Computed values

Q: What does PBEsol give for As substituting for Zn (site 2 of 2) in 4H-ZnS (P63mc) (1 in 16)?
A: The net spin magnetic moment per cell is 1 μ_B and the maximum spin magnetic moment on a single atom is 0.329 μ_B.

Q: What does PBEsol give for a neutral v_Ga center in Ga₂BaB₂O₇ (Cmcm) (24-atom cell)?
A: The net spin magnetic moment per cell is 3 μ_B and the maximum spin magnetic moment on a single atom is 0.626 μ_B.